Computed values

When NiHfGe [No. 216] (for T = 300 K) is calculated with DFT-r2SCAN, the median free path (heat carriers) is 120 nm, the median speed (heat carriers) is 2.8 km/s and the median lifetime (heat carriers) is 37 ps. When MoEuO₄F [No. 14] (for T = 600 K) is calculated with DFT-r2SCAN, the median free path (heat carriers) is 9.6 nm, the median speed (heat carriers) is 2.4 km/s and the median lifetime (heat carriers) is 3.4 ps.